DFT results

NiAu, (001) film, about 14 Å thick, with Pd for the outermost Au by PBEsol+DMFT -> calculated Eg 0.0 eV
V (vanadium) (space group Fd-3m), (111)-oriented surface, 9.9 Å film by DFT-PBEsol -> density of electronic states g(E) within roughly 0.2 eV on either side of the Fermi level 1.000 states/eV per atom
NiCu3Al6 (space group P3m1) by DFT-r2SCAN -> ΔHf -0.3 eV/atom
(110) ordered Ba0.25Ca0.75Se surface (space group P4/mmm), 12.2 Å film by DFT-HSE06 -> calculated minimum vertical band gap 2.931 eV
Co3Rh2PtNi2 (space group Cm) by DFT-PBEsol -> density of electronic states g(E) within roughly 0.4 eV on either side of the Fermi level 1.320 states/eV per atom, DOS spin polarization near EF -31.22 %, largest atomic spin magnetic moment 1.890 Bohr magnetons, mixing energy relative to Co5PtNi2 and Rh5PtNi2 in the Cm structure 14.70 meV per atom
Y2ScGa6 (space group P6/mmm), (10-10) surface, 12.7 Å film by DFT (LDA) -> calculated Eg 0.0 eV
ordered Cd0.5Hg0.5Te (space group P3m1), neutral tellurium vacancy (VTe) (site 2 of 6), 36-atom cell, from the pure elements by DFT-HSE06 (remark: doubtful: it includes the strain energy of another functional's geometry) -> formation energy E_f 3.3 eV
Ta3MoVSe10 (space group R3m) by rVV10 -> density of electronic states g(E) within roughly 0.4 eV on either side of the Fermi level 0.519 states/eV per atom, DOS spin polarization near EF -5.75 %, largest atomic spin magnetic moment 0.983 Bohr magnetons
(100) AuAg2In surface (space group I-4m2), 4.2 Å film by DFT-PBEsol (remark: doubtful) -> density of electronic states g(E) within roughly 0.2 eV on either side of the Fermi level 0.301 states/eV per atom
(110) L10 PtHg surface, 8.4 Å film by SG4 -> density of electronic states g(E) within roughly 0.2 eV on either side of the Fermi level 0.394 states/eV per atom
WO2 (tungsten dioxide) (space group Fm-3m) by DFT-r2SCAN -> density of electronic states g(E) within roughly 0.4 eV on either side of the Fermi level 1.291 states/eV per atom
NbIr2Cu, (100) film, about 8 Å thick ({110} on the underlying tetragonal axes), with Zn for the outermost Cu by DFT-HSE06 -> calculated Eg 0.0 eV
(001) Ba5P4 surface (space group Cmce), 16.7 Å film by DFT-r2SCAN -> calculated Eg 1.0 eV
BaAu3Si (space group I4mm) by PET-OMat-S (machine-learned potential) -> average volume per atom 23 Å^3/atom
cubic magnesium silicide by vdW-DF -> B0 53 GPa [experiment: bulk modulus 55 GPa (Voigt average from measured stiffnesses)]
CeRh2Sn2 (space group P4/nmm), (100) surface, 4.4 Å film by mBEEF -> density of electronic states g(E) within roughly 0.2 eV on either side of the Fermi level 0.847 states/eV per atom, DOS spin polarization near EF 26.88 %, largest atomic spin magnetic moment 0.640 Bohr magnetons
RhPt2In4 (space group C2/m) by DFT-PBEsol -> density of electronic states g(E) within roughly 0.4 eV on either side of the Fermi level 0.488 states/eV per atom
Sn2Si6C7Ge (space group R3m), neutral germanium interstitial (Ge(i)), 48-atom cell by DFT-r2SCAN -> maximum change in position of a host atom 1.953 Å
BaSr2Zn (space group C2/m), cadmium replacing zinc (CdZn), 1 in 8 by HSEsol -> density of electronic states g(E) within roughly 0.4 eV on either side of the Fermi level 0.840 states/eV per atom
BaRh2In (space group P6_3/mmc) by DFT-r2SCAN -> unit-cell parameter a 4.640 Å, lattice parameter c 11.11 Å, volumetric mass density 7.341 g/cm³, nearest-neighbor distance averaged over all atoms 2.760 Å, separation of the closest pair of atoms 2.687 Å
Ca2YAl9 (space group R-3m), neutral calcium-on-aluminum antisite (CaAl) (site 2 of 3), 48-atom cell, from the pure elements by MS0 (remark: doubtful: it includes the strain energy of another functional's geometry) -> formation energy E_f 1.2 eV
(010) AuGaTe3 surface (space group P-1), 12.8 Å film by HSEsol -> conduction band minimum below the vacuum level 4.6 eV
ordered P2Se0.5S2.5 (space group P1) by rev-vdW-DF2 (remark: doubtful: it relaxed to a cell whose proportions differ from the given one's by over 8%) -> calculated Eg 1.9 eV
ordered In0.25Al0.75As0.5Sb0.5 (space group P3m1) by DFT-PBEsol -> B0 56 GPa